{"formula": "amorphous InGaZnO4 of low density (5.24 g/cm³)", "case": "In atom (with a share of the trapped electrons; neighbours O at 2.16, 2.18, 2.20 and 2.29 Å; nearest metal Ga at 2.64 Å; 2.96 Å from the defect) at interstitial H (charge -1; as a hydroxyl; nearest metals Zn at 2.7 Å, In at 2.8 Å, Ga at 2.8 Å, In at 3.0 Å and Zn at 3.1 Å)", "xc": "r2SCAN ΔSCF", "remark": "not checked against measurements; a learned potential made the glass; metals trap two of the electrons, and in HSE06 such forms are almost never as stable as charge +1; includes a lasting rearrangement of the glass; without the cell's charged background, about 0.2 eV higher per unit of positive charge", "In 3d BE shift vs. mean In BE of the defect-free film [eV]": -0.62}